H2O adsorbed on the Mo(110) surface precovered with 6.2 × 10^14 I atoms/cm², slab area 1.12 × 10⁻¹⁴ cm² per cell
functional: rev-vdW-DF2
net QTAIM charge on the adsorbate: -0.03 e
adsorption-induced work function change: -0.13 eV
maximum harmonic vibrational wavenumber of the adsorbate: 3544 1/cm

Cu [Fm-3m, #225], (111) cleavage with S replacing Cu atoms at the fracture plane, 18.09 S atoms/nm² (1 per primitive in-plane cell), charge-neutral supercell, cleaved between atomic layers 2.06 Å apart
functional: DFT (r2SCAN)
cohesive stress at a rigid separation of 0.25 Å: 9.13 GPa
cohesive stress at a rigid separation of 0.35 Å: 9.64 GPa
cohesive stress at a rigid separation of 0.45 Å: 9.34 GPa
cohesive stress at a rigid separation of 0.65 Å: 7.94 GPa
cohesive stress at a rigid separation of 0.9 Å: 5.94 GPa
cohesive stress at a rigid separation of 1.4 Å: 3.31 GPa

ScAl3 [Pm-3m, #221], L1₂, sheared along [-1-12] on (111), normal and other shear stresses relaxed
functional: RPBE
remark: not checked against measurements; in r2SCAN an instability sets in before the peak
shear strain (engineering) at peak stress: 31.5 %

luzonite AlGa3As4 [P-43m, #215], Ta_Al, alloy with an ordered atomic arrangement
functional: DFT (r2SCAN)
remark: the spin is unsure
number of unpaired electrons (q = +2): 0.0
number of unpaired electrons (q = +1): 1
number of unpaired electrons (q = 0): 2
on-site magnetic moment of Ta in the +1 charge state, integrated over the PAW sphere: 0.64 Bohr magnetons
on-site magnetic moment of Ta in the 0 charge state, integrated over the PAW sphere: 1.17 Bohr magnetons

2H-AlN, Hf_Al–Ti_Al center, charge -1, spin 3/2, about C1 symmetry, nucleus: Ti with 4 N at 2.07 to 2.18 Å, part of the defect and with the most spin
functional: PBEsol on HSE06 geometries
remark: the ground state is unsure
integrated spin magnetization in the atom's Voronoi volume: 1.507 electrons

LuSi [Cmcm, #63], Lu_i
functional: RPBE
remark: not checked against measurements; its lowest form is Lu on Si's site plus Si interstitial
binding energy Eb for Lu on Si's site and Si interstitial (energy released on pairing): 1.32 eV

ZrO2 + 3.12 at.% La + 3.12 at.% V (cation basis), orthorhombic Pbca, antipolar, 0 GPa, Zr30LaVO64 quasirandom supercell, single configuration
functional: DFT (PBEsol)
remark: not checked against measurements
smallest of the three pseudocubic lattice parameters: 5.033 Å
intermediate edge length of the pseudocubic cell: 5.084 Å
largest of the three pseudocubic cell lengths: 5.253 Å

La2Hf2O7 with an amorphous structure, reaction La-O + HCl → La-Cl + H-O of one molecule with one La-O bond, attack at La in 8-fold O coordination, breaking a typical 2.55 Å bond to O, which has 1 Hf and 3 La nearest neighbors and bond angles of 101°, 111° and 115° with that bond
functional: PBE0-D3(BJ) on r2SCAN+rVV10 geometries
remark: a learned potential made the glass
calculated zone-center band gap of the bare supercell before adding the molecule: 5.87 eV

MoSi2 [I4/mmm], O migration by the interstitial mechanism
functional: DFT (r2SCAN)
remark: not checked against measurements
classical energy barrier to three-dimensional migration (no ZPE): 0.93 eV
ZPE-corrected migration barrier for 3D diffusion: 0.90 eV

SiH3N(CH3)2(a) → N(CH3)2(a) + SiH3(a) on Si-terminated CoSi2(111) with 6.3 adsorbed CH2CHCH2 per nm², slab area 1.12 × 10⁻¹⁴ cm² per cell
functional: rev-vdW-DF2
remark: this method missed its lab check on clean surfaces' barriers; the barrier may be too high, as the path starts above the reactants' lowest state; the surface itself rearranges; the layer rearranges into a higher form than its reference, and a lower one may exist; the search may have missed a lower arrangement of the layer; the barrier may be too low, as DFT didn't follow the whole path; a lower path may have been missed
transition-state energy relative to the gas-phase reactant: 6.63 eV

hydroxylated α-Al2O3(0001), with 15.3 bridging OH per nm², C atom (in a molecule with no bond to the surface; bonded to 3 H and N; one of 4 alike) of intact adsorbed W(NtBu)2(NMe2)2, coverage 0.73 per nm²
functional: r2SCAN ΔSCF on r2SCAN+rVV10 geometries
remark: its lab check passed, but had no case like this
C 1s binding energy (referenced to the vacuum level of the adsorbate-free surface, calibrated to one measured line): 289.98 eV

Si(100)-(2×1) with one OH and one H coadsorbed on each dimer in a non-alternating arrangement along the row, surface O atom (bonded to Si, and to Si of the adsorbate; level with the adsorbate-free surface's top heavy atom) beside the adsorbed product of the step O-H* + SiH2(NEt2)2 → O-SiH2(NEt2)* + HNEt2, coverage 0.85 × 10¹⁴ cm⁻²
functional: PBEsol ΔSCF on r2SCAN+rVV10 geometries
remark: its lab check passed, but had no case like this; the surface is metastable, as it has a lower form; the product may have lower forms
O 1s binding energy (referenced to the vacuum level of the adsorbate-free surface, calibrated to one measured line): 536.20 eV

α-cristobalite SiO2(101) surface with 4.9 single silanol groups per nm², band of the Hf-O stretch of O bonded to C and Hf (mixed with the bend of OH bonded to Hf and Si; one mode per cell) at the reacting site after the step O-HfCl3* + MeOH → O-HfCl2(OMe)* + HCl (earlier: HfCl4 binds at O-H and loses Cl as HCl), computational cell 1.6 nm² in area
functional: r2SCAN+rVV10
remark: the product may have lower forms; less sure, as it couples to atoms that were held
relative weight of the specified vibration in the band: 60 %

WC [P-6m2], randomly placed Ti atoms on W sites, 2.9 per 100 lattice sites, or 6% of the W sites
functional: DFT (PBEsol)
density of states at the Fermi level: 0.23 states/(eV atom)

amorphous Al2O3 on an amorphous InGaZn4O7 substrate, O atom (bonded to 3 In at 2.07 to 2.15 Å; 2.4 Å from the defect's centre; 2.6 Å into the amorphous InGaZn4O7 from the interface) at an O vacancy (charge 0; 1.4 Å into the amorphous InGaZn4O7 from the interface) in a stack
functional: PBEsol ΔSCF on HSE06 geometries
remark: atoms' shifts narrowly missed their lab check; one small model of the interface
ΔEB(O 1s) referenced to the average line position inside the a-InGaZn4O7 layer without the defect: -0.43 eV
initial-state contribution to the O 1s core-level shift relative to the mean line position inside defect-free amorphous InGaZn4O7: -0.18 eV
O 1s final-state shift, referenced to the mean peak position in the interior of the pristine amorphous InGaZn4O7: -0.25 eV

hexagonal La2O3 [P-3m1], Sb on La's site, net spin 1 μB at charge -1 and 0 μB at charge -2, in a metastable form at charge -2
functional: hybrid DFT (HSE06)
remark: one charge is never the lowest (negative U); such energies were too low in their lab check
vertical luminescence energy for conduction-band electron capture, initial defect charge -1: 0.22 eV
vertical photoionisation energy for electron release from charge state -2: 2.70 eV

chlorine-modified α-MoO3(010) (1.5 O/nm² of the bare surface replaced, each by 2 Cl), reaction O(surface) + 2 HCl(g) → 2 Cl(surface) + H2O(g), periodic surface cell, 1.29 nm² in area
functional: HSE06//r2SCAN+rVV10
remark: not checked against measurements; a rebuilt layer, which a real surface needn't reach; the slab may be too thin
mean ΔE_rxn from zero up to this coverage: 0.65 eV
average reaction energy from 0.8 per nm² to this coverage: 0.38 eV

hydroxylated (-111)-oriented monoclinic ZrO2 surface with 4.5 × 10¹⁴ bridging OH/cm², band of the Hf-O stretch of O bonded to Hf and three Zr (mixed with the Zr-O stretch of O bonded to Hf and three Zr; Zr-O stretch of O bonded to Hf and Zr; one mode per cell) at the reacting site before the step O-H* + O-HfCl3* → (O)2HfCl2* + HCl (earlier: HfCl4 binds at O-H and loses Cl as HCl), computational cell 1.3 nm² in area
functional: r2SCAN+rVV10
remark: not checked against measurements; less sure, as it couples to atoms that were held
IR intensity per cell with the field normal to the surface: 62 km/mol

an adatom of Al on free-standing monolayer GaTe
functional: hybrid DFT (HSE06)
stable defect charge q (EF = midgap): 1 e
maximum stable charge state: 1 e
most negative stable charge state: 0.00 e

tetragonal SnO, H_i–H_i center, q = +2, point group C1
functional: RPBE at r2SCAN's lattice
remark: the structure may be metastable in r2SCAN
shortest H–O bond length at the defect: 0.987 Å
2nd shortest H–O bond length at the defect: 0.992 Å

freestanding (100)-oriented cubic fluorite CeO2 (Fm-3m) film 4 cation layers thick, pristine surface
functional: r2SCAN+rVV10
remark: not checked against measurements
average Bader charge per cation in cation layer 1 from each surface, both sides averaged: 2.33 e
average Bader charge per cation in cation layer 2 from each surface, both sides averaged: 2.38 e

bixbyite Y2O3, Ca_Y, 6-fold O-coordinated Y site, mean distance 2.28 Å, total magnetic moment 2 μB for q = +1 and 1 μB for q = 0
functional: hybrid DFT (HSE06)
remark: the same atoms are lower as another defect; such energies were too low in their lab check
vertical luminescence energy for conduction-band electron capture, initial defect charge +1: 4.09 eV

gas-phase dissociative electron attachment e⁻ + TaCl4(hfac) → TaCl3(hfac) + Cl⁻, hfac: hexafluoroacetylacetonato
functional: PBE0-D3(BJ)//ωB97X-D3(BJ)
remark: not checked against measurements
reaction threshold energy from thermochemistry at 0 K: -0.34 eV

adsorbed F atom on suspended monolayer GeSe with the puckered, black-phosphorus-like structure
functional: r2SCAN+rVV10 with spin–orbit coupling
remark: one charge is never the lowest in HSE06 (negative U); such values missed their lab check
charge-state transition level (+/0) referenced to the VBM: 0.54 eV
charge-state transition level (+/0) under the CBM: 1.03 eV
absolute (+1/0) transition level (vacuum level = 0): -4.43 eV
charge-state transition level (0/-) referenced to the VBM: 0.45 eV
charge-state transition level (0/-) under the CBM: 1.11 eV
absolute (0/-1) transition level (vacuum level = 0): -4.52 eV

O vacancy near the interface in Hf0.5Zr0.5O2/SiO2/Si(001), 4.6 Å into the amorphous Hf0.5Zr0.5O2 from interface 2, the first interface of SiO2 with Hf0.5Zr0.5O2, at a site bonded to 2 Hf + 1 Zr, Fermi level at the VBM of Si, against O2 molecules
functional: DFT (r2SCAN)
remark: one site in one model; a nearby site is lower; a lower state of another sort isn't counted; not checked against measurements
E^f (q = 0): 6.25 eV

amorphous Ta2O5 between TiN(001) electrodes with 5.2 more O per nm², O atom (bonded to 2 Ta at 1.87 to 1.92 Å with an angle of 157°; 3.4 Å from the defect's centre; 5.2 Å into the amorphous Ta2O5 from the electrode's outer plane) at N on O's site (2.0 Å into the amorphous Ta2O5 from the electrode's outer plane) in a stack
functional: PBEsol ΔSCF on r2SCAN geometries
remark: atoms' shifts narrowly missed their lab check; one small model of the interface; the oxide's binding energies are probably too high
O 1s XPS peak position in binding energy (EF = 0, calibrated to one measured peak): 530.32 eV

the gas-phase protolysis Al(C2H5)(NH2)2 + NH3 → Al(NH2)3 + C2H6
functional: transition-state theory with Eckart tunneling on PBE0-D3(BJ)//ωB97X-D3(BJ)
remark: the same calculation in ωB97M-V missed its lab check on rates
log10(k∞/cm³ molecule⁻¹ s⁻¹) at 100 °C: -17.5
log10(k∞/cm³ molecule⁻¹ s⁻¹) at 200 °C: -16.7
log10(k∞/cm³ molecule⁻¹ s⁻¹) at 300 °C: -16.0
log10(k∞/cm³ molecule⁻¹ s⁻¹) at 400 °C: -15.5

amorphous In-Ga-Zn oxide (In:Ga:Zn = 2:3:1), O atom (bonded to 1 In and 2 Ga; 3.23 Å from the defect) at an O vacancy holding two H (charge +2; as one H on metal and a hydroxyl; the missing O was bonded to 2 In and 2 Ga; nearest metals Ga at 1.9 Å, Ga at 2.4 Å, In at 2.5 Å, In at 3.0 Å and In at 3.4 Å)
functional: DFT (r2SCAN)
remark: such values missed their lab check; a learned potential made the glass
C_Q(¹⁷O): 5.42 MHz
asymmetry ηQ of the quadrupole coupling tensor: 0.63

lone Fe adatom at a step of Ir(100) whose edge runs along a close-packed row
functional: DFT (PBEsol)
remark: the same calculation in r2SCAN+rVV10 missed its lab check on barriers
upper-terrace diffusion barrier (hopping): 1.031 eV
Ed for hopping along the lower side of the step edge: 0.860 eV
hopping barrier for interlayer transport down the step, measured from the upper-edge site: 1.341 eV
step-edge (Ehrlich–Schwoebel) barrier for interlayer hopping, descent saddle minus terrace saddle: 0.382 eV
interlayer diffusion barrier by the exchange (push-out) mechanism, from the upper step edge: 1.669 eV
additional step-edge barrier for exchange descent, taken as descent saddle energy minus terrace saddle energy: 0.710 eV

cubic perovskite TiSrO3, Na_Ti
functional: hybrid DFT (HSE06)
remark: the host's gap is unsure
charge-state transition level (+/3-) referenced to the VBM: 0.92 eV
charge-state transition level (+/3-) under the CBM: 2.41 eV

extra Fe atom in organosilicate glass (SiCOH), CH2 bridge fraction 25%, ground-state site in each structural model, averaged over models
functional: DFT (r2SCAN)
remark: not checked against measurements; the glass is a bond-switching model
charge-state transition level (2+/+) referenced to the VBM: 1.35 eV
charge-state transition level (+/0) referenced to the VBM: 2.54 eV
charge-state transition level (0/-) referenced to the VBM: 4.23 eV

reaction RhCl(CO)2* → RhCl(CO)* + CO* on Si-terminated MnP-type RhSi(011) (axes b < a < c) precovered with 7.6 CH3 per nm², slab area 1.58 × 10⁻¹⁴ cm² per cell
functional: rev-vdW-DF2
remark: this method missed its lab check on clean surfaces' barriers; the surface itself rearranges; the layer rearranges into a higher form than its reference, and a lower one may exist; the search may have missed a lower arrangement of the layer; the barrier may be far too high, as the top wasn't joined to the reactant; no saddle, as the path falls straight to the products
activation energy along the proposed path, from the adsorbed reactant: 0.44 eV